With GGA-PBEsol, we obtain for diffusion of Pt-site Re via Pt vacancies in Pt (path: the lowest for long-range travel) (remark: a rival form or path lies close; this method missed its lab check) a migration barrier at a hydrostatic volume change of -1.5% of 3.031 eV, a migration barrier at a hydrostatic volume change of +1.5% of 2.820 eV, a migration barrier at -2% biaxial strain in the (111) plane in the most favourable orientation of 2.856 eV, a migration barrier at +2% biaxial strain in the (111) plane in the most favourable orientation of 2.663 eV, a migration barrier at -1% strain under uniaxial stress along [100] in the most favourable orientation of 2.882 eV and a migration barrier at +1% strain under uniaxial stress along [100] in the most favourable orientation of 2.800 eV.